Computed values

ligand substitution in aqueous medium ([Zr(OH)4(H2O)2] + C10H16N2O8 ⇄ [Zr(C10H12N2O8)(H2O)2] + 4 H2O), ligand, in any protonation state: ethylenediaminetetraacetate; r2SCAN-D4/SMD//B3LYP-D4 with 12 explicit outer waters (remark: not checked against measurements, and ωB97M-V/SMD's mean absolute error on binding constants is 1.8 log units); log K at 25 °C 25.1